a-GaZnO (Ga:Zn = 1:5), Zn atom (bonded to 4 O; 2.89 Å from the defect) at interstitial H (charge -1; as H on metal; nearest metals Zn at 1.8 Å, Zn at 1.8 Å, Zn at 2.6 Å, Zn at 2.8 Å and Zn at 2.8 Å) by r²SCAN (remark: such values missed their lab check; a learned potential made the glass; usually not the lowest form at this charge) => ⁶⁷Zn quadrupole coupling constant (C_Q) 19.0 MHz, quadrupolar asymmetry 0.79